DFT results

Q: What does DFT-HSE06 give for RbBaYF6 in P-6?
A: The calculated minimum direct band gap is 8.86 eV, the D_calc is 4.98 g/cm^3 and the energy above the convex hull of competing phases is 46 meV/atom.

Task: estimate the DFT-HSE06 result for Fr4TlIBr4 in P4mm.
Answer: calculated minimum direct band gap 4.06 eV